cubic Y$_2$O$_3$ (Ia$\bar{3}$), nearest-neighbor $\mathrm{N_{O}}$–$\mathrm{Ge_{Y}}$ pair, charge +3, spin 1/2, on the Y site with 6 O at a mean 2.28 Å, about C1 symmetry, nucleus: Y with 6 O at 2.20 to 2.42 Å, 3.27 Å from the atom with the most spin by hybrid DFT (HSE06) => spin density integrated over the atom's Voronoi cell 0.005 electrons, net s-electron spin within the atom's projector augmented-wave sphere 0.001 electrons, p-orbital spin population in the atom's PAW sphere 0.004 electrons, d-projected spin magnetization within the atom's PAW sphere 0.004 electrons, f component of the site's PAW-sphere spin magnetisation 0.001 electrons
fluorinated wurtzite ZnO(10$\bar{1}$0) (F coverage 11.9 nm⁻²), C atom (bonded to 3 H and C) of intact adsorbed EtSH, at a coverage of 0.75/nm² by HSE06 ΔSCF on r2SCAN+rVV10 geometries (remark: not checked against measurements; the surface is metastable, as it has a lower form; a bond of the surface opens) => C 1s core-level shift vs. C bonded to 3 H and C in gaseous EtSH 0.62 eV
product complex of the gas-phase ligand exchange Hf(N(CH3)2)4 + Si2H6 → HfH(N(CH3)2)3 + CH3N(CH3)SiH2SiH3, singlet state by ωB97X-D3(BJ) => relative entropy at 298 K and 1 bar (vs. separated reactants) -198.8 J/(mol K), Hf–Si distance for the extra bond between the two reactants 2.89 Å, MBO(Hf–Si) for the additional bond between reactants 1 and 2 0.24, Hirshfeld group charge Q of the atoms originating from the first reactant 0.12 e
bare hexagonal La2O3(0001), ordered monolayer of the alcohol C10H5F17O (R-OH → RO* + H*, R = 1H,1H,2H,2H-perfluorodecyl, H* on a surface anion), 2.99 molecules per nm², 2 per cell by rev-vdW-DF2 (remark: this kind of calculation missed its lab check; such changes were mostly too negative; includes a rearrangement of the surface) => coating-induced vacuum level shift without band bending -0.48 eV
an N vacancy with added H near the interface of Si3N4 on Si(001), 3.7 Å into the amorphous Si3N4 from interface 1 by HISS (remark: one site in one model; shallow levels aren't counted; the passivant doesn't stay bonded at the defect; its depth differs with its charge) => charge state of lowest formation energy with E$_F$ at the silicon valence band edge 2 e, stable charge state at the Si CBM 0.00 e
baddeleyite-type HfO$_2$, nearest-neighbor $\mathrm{Zr_{Hf}}$–$\mathrm{F_{O}}$ pair, charge 0, spin 1/2, on the O site with 3 Hf at a mean 2.08 Å, about C1 symmetry, nucleus: Zr with 6 O at 2.13 to 2.27 Å and 1 F at 2.22 Å, part of the defect and with the most spin by r2SCAN on HSE06 geometries (remark: not checked against measurements; the sign means little, as η is near 1) => C$_Q$(⁹¹Zr) -35.0 MHz
shorted metal/Al$_{0.67}$Sc$_{0.33}$N/metal structure ((0001)-oriented wurtzite film, Ru(0001) electrodes), 8 cation planes thick, ordered alloy with zigzag chains of the rarer cation, hcp Ru strained to fit the film, abrupt single-domain model, with 2/3 N added for each outermost cation at its top interface, polarized toward the top interface by r2SCAN+rVV10 (remark: not checked against measurements) => P$_z$(film center)/P$_z$(bulk) 103 %
zircon-type HfSiO$_4$, nearest-neighbor $\mathrm{V_{Si}}$–$\mathrm{P_{Si}}$ pair, charge 0, spin 1/2, about C1 symmetry, nucleus: Hf with 8 O at 1.94 to 2.39 Å, 4.29 Å from the atom with the most spin by DD-PBE0 on HSE06 geometries (remark: the isotropic part lacks core polarization) => isotropic hyperfine coupling constant of ¹⁷⁷Hf 5.99 MHz, ¹⁷⁷Hf dipolar HFC A$_{dip}$ (A∥ = A$_{iso}$ + 2A_dip) 0.58 MHz
H/3C-SiC(001)-2×1, reaction Al(CH3)3(g) + H* → Al(CH3)2* + CH4(g) (exchange with a surface group; the two bonds swap partners) at a surface Si atom, lateral cell area of 1.52 nm² by r2SCAN+rVV10 => change in activation energy on including ZPE, with the adsorbed state as the initial state -0.04 eV, change in the transition-state energy on including ZPE, versus separated reactants -0.03 eV, change in zero-point energy on adsorption, before reaction 0.00 eV, ZPE correction to the reaction energy, separated reactants → separated products 0.04 eV
Si–Br bond-breaking reaction of Si(SiH$_3$)$_3$–Br, a cluster model for Si following halogen-based etching, with HF$_2$⁻(aq), explicit solvation by 4 further H2O, 1 mol dm⁻³ etchant, by an associative mechanism by ωB97M-V/SMD//B3LYP-D4 (remark: this method missed its lab check; no saddle was found, so a constrained structure stands in for it) => Gibbs free energy of TS2 (Si–Br bond cleavage) relative to the separated reactants at 25 °C -18.8 kJ mol⁻¹
rhombohedral LaAlO$_3$ (R$\bar{3}$c), interstitial arsenic ($\mathrm{As_{i}}$) diffusion, path: the lowest for long-range travel, charge +3 by DFT (r2SCAN) (remark: rough, as the host's stress is far from linear; an unconfirmed saddle; a doubtful electronic state; not checked against measurements) => migration barrier at a hydrostatic volumetric strain of -1.5% 1.119 eV, migration barrier at a hydrostatic volumetric strain of +1.5% 1.130 eV, hopping barrier for (001) biaxial strain of +2% 1.161 eV
gaseous TaEtCl, name: chloro(ethyl)tantalum by binary-encounter-Bethe (BEB) theory on G0W0 levels//ωB97X-D3(BJ) (remark: not checked against measurements; a ground state's spin is unsure) => total electron-impact ionization cross section at 50 eV 15.6 Å², total electron-impact ionization cross section at 70 eV 15.9 Å², total electron-impact ionization cross section at 100 eV 15.0 Å², total electron-impact ionization cross section at 200 eV 11.5 Å², total electron-impact ionization cross section at 500 eV 6.56 Å², total electron-impact ionization cross section at 1000 eV 3.93 Å²
initially clean asymmetric-dimer Si(100)-p(2×2) with HBr added to a coverage of 1.7 × 10¹⁴ cm⁻², recoil ejection of SiBr from the surface, single trajectory, recoil energy 18.89 eV, whole SiBr group kicked along the outward surface normal, 3 Si–Si bonds to the surface, group's Si atom 2.08 Å below the topmost atom, 1.18 nm² cell, 0 K by r2SCAN molecular dynamics => sum of the sphere-projected local magnetic moments on the SiBr at 9.06 fs 0.00 Bohr magnetons, sum of the sphere-projected local magnetic moments on the SiBr at 18.48 fs 0.00 Bohr magnetons, sum of the sphere-projected local magnetic moments on the SiBr at 28.14 fs 0.00 Bohr magnetons, sum of the sphere-projected local magnetic moments on the SiBr at 38.13 fs 0.00 Bohr magnetons, sum of the sphere-projected local magnetic moments on the SiBr at 50.23 fs 0.00 Bohr magnetons, sum of the sphere-projected local magnetic moments on the SiBr at 61.07 fs 0.00 Bohr magnetons
unsupported (001) nanosheet comprising 2 cationic layers of t-ZrO$_2$ (P42/nmc), hkl in the 3.6 × 3.6 × 5.2 Å cell setting, 2 H$_2$O/26 Å² adsorbed on each face by r2SCAN on r2SCAN+rVV10 geometries (remark: not checked against measurements; it may have no barrier to the lower form; sensitive to the arrangement of H; only metastable) => abs. face-to-face vacuum-level offset 0.62 eV
polar orthorhombic HfO$_2$ doped with 6.25% La (cation-site basis) with both compensating (1.56%) and uncompensated (1.56%) vacancies on the O sites, fully relaxed, one Hf$_{30}$La$_2$O$_{62}$ SQS, uniform switching through the tetragonal P4_2/nmc structure by HSE06 on r2SCAN+rVV10 geometries (remark: not checked against measurements; the tetragonal structure is distorted) => ferroelectric switching energy barrier 67.1 meV per formula unit
bare Ru(0001) surface, band of the rock of CH3 bonded to C (the 3rd highest in wavenumber of 4 such; 2 modes per cell) at the reacting site before the step ZnEt* → Zn* + Et* (earlier: ZnEt2 dissociates at its bond to Et), A$_{cell}$ = 1.0 nm² by rev-vdW-DF2 (remark: such values missed their lab check in r2SCAN+rVV10) => intensity-weighted centroid of the harmonic frequencies 971 1/cm
interstitial F near the interface of Si4O5N2 on Si(001), 0.6 Å into the amorphous Si4O5N2 from interface 2, bonded to 1 Si at charge +1, bonded to 1 Si at charge -1, Fermi level at the VBM of Si, against F2 molecules by hybrid DFT (HSE06) (remark: one site in one model; includes a wider rearrangement of the stack; its rebonding leaves an atom further out short of a bond; not checked against measurements) => formation energy for a defect charge of 0 -3.36 eV
monoclinic Ga$_2$O$_3$, nearest-neighbor $\mathrm{V_{O}}$–$\mathrm{Zn_{Ga}}$ pair, charge 0, spin 1/2, on the O site with 3 Ga at a mean 1.91 Å and the Ga site with 6 O at a mean 2.00 Å, about C1 symmetry, nucleus: Ga with 5 O at 1.91 to 1.98 Å, 3.51 Å from the atom with the most spin by r2SCAN on HSE06 geometries (remark: this charge is never the stable one) => e²qQ/h for ⁶⁹Ga 30.3 MHz, spin density integrated over the atom's Voronoi cell 0.059 electrons
SiH3SiHSiH3 adsorbed on Ni/Si-terminated NiSi(111) precovered with 1.9 acac per nm², 1.54 nm² cell, acac: acetylacetonate by rev-vdW-DF2 => d$_{min}$(Si_ads-Si_surf) 2.33 Å, shortest Si-Ni distance (adsorbate Si, surface Ni) 2.60 Å, shortest H-Ni distance (adsorbate H, surface Ni) 1.70 Å, r$_{max}$(Si–H), adsorbate-internal bonds 1.60 Å, length of the Si–Si bond in the adsorbed state 2.36 Å
amorphous GaZnO_x (Ga/Zn = 1/2), O atom (bonded to 4 Zn at 1.90 to 2.04 Å), quenched sample no. 4, free of defects by LAK on r2SCAN geometries (remark: such values missed their lab check; a learned potential made the glass) => ¹⁷O quadrupolar coupling constant C_Q 1.69 MHz
zero-bias junction of FE Hf$_{0.5}$Zr$_{0.5}$O$_2$(001) (Pca2_1) with O-terminated IrO$_2$(100) on both sides, 10 cation planes thick, ordered alloy, rutile IrO2 strained to fit the film, abrupt single-domain model, polarization counted from cubic fluorite, planes counted from the interface that the polarization points away from by r2SCAN+rVV10 (remark: not checked against measurements; the film became distorted at an interface) => Bader charge averaged over the cations in cation plane 1 2.65 e, Bader charge averaged over the cations in cation plane 2 2.67 e, Bader charge averaged over the cations in cation plane 3 2.67 e, Bader charge averaged over the cations in cation plane 4 2.67 e, Bader charge averaged over the cations in cation plane 5 2.67 e, Bader charge averaged over the cations in cation plane 6 2.67 e
pre-reactive complex for gas-phase ligand exchange between MoI$_4$ and BCl$_3$ to form MoClI$_3$ and BCl$_2$I, triplet state by PW6B95-D3(BJ)//ωB97X-D3(BJ) (remark: not checked against measurements) => 298 K enthalpy referenced to the isolated reactants -15.8 kJ mol⁻¹
amorphous GaZnO_x (Ga/Zn = 1/5), Ga atom (with a share of the trapped electrons; neighbours O at 1.84, 1.86 and 1.95 Å; nearest metal Ga at 2.41 Å; 2.73 Å from the defect) at interstitial H (charge -1; as a hydroxyl; nearest metals Ga at 2.3 Å, Zn at 2.6 Å, Zn at 2.7 Å, Ga at 2.7 Å and Ga at 3.4 Å) by r2SCAN ΔSCF (remark: not checked against measurements; a learned potential made the glass; metals trap two of the electrons, and in HSE06 such forms are almost never as stable as charge +1; without the cell's charged background, about 0.2 eV higher per unit of positive charge) => E$_B$(Ga 2p) − ⟨E$_B$(Ga 2p, defect-free film)⟩ -0.65 eV
Ruddlesden-Popper-type Ca$_4$Ti$_3$O$_{10}$, (001) film at +2% biaxial strain, space group Pc, the ideal Ruddlesden-Popper cell's axes a ≤ b, single domain at 0 K and fixed strain by DFT (LDA) (remark: the same calculation in r2SCAN+rVV10 missed its lab check; the Ruddlesden-Popper cell can't hold tilts that may lower it; the cell is polar, so this may be a frozen ferroelectric's response) => mean static relative permittivity 71.6, static k value in the film thickness direction 28.7, zero-frequency relative permittivity along a 93.1, ε$_b$(0) 93.1, static permittivity parallel to the c axis 28.7
the reaction SiH2Cl2* → SiHCl2* + H* on Ni-terminated δ-Ni2Si(100) (axes b < a < c) precovered with 13.4 Si per nm², 1.05 nm² cell by optB88-vdW//rev-vdW-DF2 (remark: the same calculation in rev-vdW-DF2 missed its lab check on clean surfaces' barriers; the surface itself rearranges) => intrinsic activation energy of the surface step, from the adsorbed reactant 0.69 eV, reverse activation energy relative to the separately adsorbed products 1.92 eV, TS energy vs. gas-phase reactant 0.18 eV
OsSi (Pm$\bar{3}$m), freestanding 1.03-nm-thick (100)-oriented thin film, 7 atomic layers, Si-terminated on both sides, T = 300 K, transport along [010] by PBEsol on rescaled r2SCAN geometries (remark: not checked against measurements; functionals differ widely on its moments) => ballistic conductance per unit width for a Fermi level shift of -0.2 eV 10.9 G₀/nm, ballistic conductance per unit width for a Fermi level shift of -0.1 eV 11.6 G₀/nm, ballistic conductance per unit width for a Fermi level shift of +0.1 eV 12.6 G₀/nm, ballistic conductance per unit width for a Fermi level shift of +0.2 eV 11.0 G₀/nm
F-43m ZnSe containing 3.4×10²⁰ cm⁻³ of Li_Zn defects (1.56% of Zn sites), periodically repeated neutral dopants, lattice constants fixed at the undoped r2SCAN values, no SOC by DFT (r2SCAN) (remark: not checked against measurements) => Fermi level position below the VBM in a rigid-band model of the undoped host with the same number of holes 0.091 eV, density of states at the Fermi energy for a rigid-band model of the pristine host with equal hole density 5.7e+21 per eV per cm³
one Cd atom on free-standing monolayer GaSe with one Se vacancy in the upper face by HSE06+rVV10 on r2SCAN+rVV10 geometries (remark: not checked against measurements) => E$_b$(top→bottom) through the sheet, referenced to the landing site 1.64 eV, bottom-to-top penetration barrier (E$_b$) from the as-landed adsorbed state 1.47 eV
cerium-doped β-Ga$_2$O$_3$ (C2/m) at a doping level of 6.3×10²⁰ cm⁻³ (1.67% of the gallium sites), charge-neutral periodic doping, site bonded to 6 oxygen atoms, cell fixed to the undoped r2SCAN lattice, no spin-orbit interaction by LAK on r2SCAN geometries (remark: not checked against measurements; dopant states pin the Fermi level, so the carrier count is an estimate) => electron Fermi energy referenced to the conduction band edge 0.347 eV
monolayer GeTe in the SnS structure, initialized with a polar distortion and relaxed by PBEsol with spin-orbit coupling (remark: not checked against measurements) => valence-band maximum (VBM) referenced to the upper vacuum level, located 0.74 of the way along Γ→X -4.066 eV, E$_C$ − E$_{vac}$,top at 0.84 of the Γ→Y path -3.484 eV
amorphous GaZnO_x (Ga/Zn = 1/1), O atom (bonded to 2 Ga and 1 Zn at 1.83 to 1.90 Å), quenched sample no. 4, free of defects by LAK on r2SCAN geometries (remark: such values missed their lab check; a learned potential made the glass) => ¹⁷O quadrupolar coupling constant C_Q 4.68 MHz
MgZn$_3$Se$_4$ (P$\bar{4}$3m), zinc-site vanadium, ordered compound, μ$_i$ set to the pure elements by rev-vdW-DF2 with HSE06 band edges (remark: not checked against measurements) => defect formation energy with E$_F$ halfway between the VBM and CBM 1.03 eV, equilibrium charge state for a mid-gap Fermi level 1 e